Simulation summary

- Fe3LiC (#221): SevenNet-l3i5 (machine-learned potential) lowest optical phonon frequency at Γ (imaginary shown as negative) -71.88 cm⁻¹
- NiInCo4 (#187): DFT-HSE06 (remark: doubtful) lowest optical phonon frequency at Γ (imaginary shown as negative) 66.23 cm⁻¹
- ordered Cs0.75Rb0.25F (#229): DFT-PBEsol lowest optical phonon frequency at Γ (imaginary shown as negative) -42.02 cm⁻¹, mean high-frequency relative permittivity 2.648, n_avg (long-wavelength limit, mean over directions) 1.627, birefringence (n_e − n_o) 0.000
- C26H8I2F14N2O4 (#2): HSE06+D3(BJ) lowest optical phonon frequency at Γ (imaginary shown as negative) 26.62 cm⁻¹
- ordered AuInS1.5Te0.5 (#5): PET-OMat-S (machine-learned potential) lowest optical phonon frequency at Γ (imaginary shown as negative) 37.15 cm⁻¹
- ordered ScSe0.25S0.75 (#65): PET-OMAD-S (machine-learned potential) lowest optical phonon frequency at Γ (imaginary shown as negative) 107.6 cm⁻¹
- Ag6Co (#166): EAM (force field) lowest optical phonon frequency at Γ (imaginary shown as negative) 60.89 cm⁻¹
- BiSr2CsO5 (#71): SevenNet-l3i5 (machine-learned potential) lowest optical phonon frequency at Γ (imaginary shown as negative) 58.80 cm⁻¹
- La6GePb2 (#38): SevenNet-0 (machine-learned potential) (remark: doubtful) lowest optical phonon frequency at Γ (imaginary shown as negative) 29.10 cm⁻¹
- Ag3C (#182): PET-OMat-S (machine-learned potential) lowest optical phonon frequency at Γ (imaginary shown as negative) 54.96 cm⁻¹
- FeLa3Mg (#221): MACE-MPA-0 (machine-learned potential) lowest optical phonon frequency at Γ (imaginary shown as negative) -51.44 cm⁻¹
- GaSrSiH (#156), +1.2% isotropic strain within the (10-10) plane: DFT-PBEsol lowest optical phonon frequency at Γ (imaginary shown as negative) 124.9 cm⁻¹
- CdGeCl6 (R-3): SevenNet-0+D3(BJ) (machine-learned potential) lowest optical phonon frequency at Γ (imaginary shown as negative) 45.02 cm⁻¹
- C8H6O4 (#2), at 1 GPa: HSE06+D3(BJ) lowest optical phonon frequency at Γ (imaginary shown as negative) 68.94 cm⁻¹
- C4H6N6S3 (#15): SevenNet-0+D3(BJ) (machine-learned potential) lowest optical phonon frequency at Γ (imaginary shown as negative) 25.45 cm⁻¹
- CdMg3NaP3 (#25): DFT-PBEsol lowest optical phonon frequency at Γ (imaginary shown as negative) -59.96 cm⁻¹